Computed values

r²SCAN+rVV10 run on acetic acid adsorbed on hydroxylated tetragonal SrTiO3(001), SrO-ended, with 3.3 OH that bridge two Sr and 3.3 lattice OH per nm², coverage 0.83 per nm², intact (remark: the real surface's reconstruction is left out; the surface is metastable, as it has a lower form; at best metastable, as a reacted form is lower in r2SCAN+rVV10; a bond of the surface opens) finished: shortest bond length between an O atom of the adsorbate and an Sr atom of the surface = 2.48 angstrom, shortest bond length between an C atom of the adsorbate and an O atom of the surface = 1.42 angstrom, r_min(H···O), hydrogen bond O–H···O with adsorbate as H donor = 1.94 angstrom, maximum change in C–O bond length upon adsorption = 0.145 angstrom, largest change in C-C bond length on adsorption = 0.037 angstrom, maximum change in O–H bond length upon adsorption = 0.012 angstrom